First-principles data

With PBE0, we obtain for Y₂ZrO₅ (No. 62) a magnetic moment per atom of 0.00 μB per atom.

Calculations on Li2ZnI4 (Pnma) with r2SCAN+rVV10 yield a shear modulus of 10 GPa and a Young modulus of 26 GPa.

With r2SCAN, we obtain for MgTeO4 (P2/c) an electronic contribution to the dielectric constant from r2SCAN of 3.60.

With r2SCAN, we obtain for Cd2SeS (Pna21) a magnetic moment per atom of 0.00 μB per atom.